Computed values

Nb4AlC3 [P63/mmc], Li substituting for Al, 12.5% Li by r²SCAN -> density of states within about 0.4 eV of the Fermi level 0.260 states/eV per atom
Bi1 Nb1 Ti2 Zr4 [Amm2, no. 38] by HSE -> density of states within about 0.4 eV of the Fermi level 0.714 states/eV per atom, shear modulus (Hill average) 34.71 GPa, Young's modulus (Hill average) 94.07 GPa, highest zone-centre vibration of the computed cell 246.7 cm⁻¹, Poisson's ratio (Hill average) 0.355, longitudinal speed of sound in a polycrystal 4.540 km/s